Al₂S₅Zr (I4̄m2) by PET-MAD, harmonic, on a structure that the potential relaxed and DFT didn't → wavenumber of the lowest-lying q = 0 optical phonon computed with an ML potential (negative for an unstable mode) 40 cm⁻¹, MLIP highest zone-center phonon frequency without the non-analytical correction 490 cm⁻¹, lowest vibrational wavenumber among modes that double the unit cell (machine-learned force field, negative when imaginary) 24 cm⁻¹, wavenumber of the largest imaginary mode from a machine-learned force field (written as negative, 0 if absent) 0 cm⁻¹, maximum phonon frequency (machine-learning potential) 490 cm⁻¹, average phonon frequency from a machine-learning interatomic potential 252 cm⁻¹